Simulation summary

An In atom (neighbours O at 2.04, 2.07, 2.12, 2.28 and 2.45 Å; nearest metal In at 3.19 Å; 2.77 Å from the defect) at interstitial H (charge +1; as a hydroxyl; nearest metals Zn at 2.5 Å, Zn at 2.6 Å, In at 2.8 Å, In at 2.8 Å and In at 3.2 Å) in amorphous In-Ga-Zn-O (In:Ga:Zn = 2:1:2) was studied in LAK ΔSCF on r²SCAN geometries (remark: not checked against measurements; a learned potential made the glass; includes a lasting rearrangement of the glass; without the cell's charged background, about 0.2 eV higher per unit of positive charge), where its core-electron binding energy shift ΔCEBE of In 3d from the In mean in the defect-free film equals 0.67 eV.
An In atom (neighbours O at 2.06, 2.08, 2.09, 2.16 and 2.19 Å; nearest metal In at 3.13 Å; 2.45 Å from the defect) at an O vacancy (charge +2; the missing O was bonded to 3 In; nearest metals In at 2.4 Å, In at 2.6 Å, In at 2.8 Å, In at 2.8 Å and Ga at 2.9 Å) in amorphous In-Ga oxide (In:Ga = 3:1) was studied in r²SCAN ΔSCF (remark: not checked against measurements; a learned potential made the glass; without the cell's charged background, about 0.2 eV higher per unit of positive charge), where its core-electron binding energy shift ΔCEBE of In 3d from the In mean in the defect-free film equals 0.21 eV.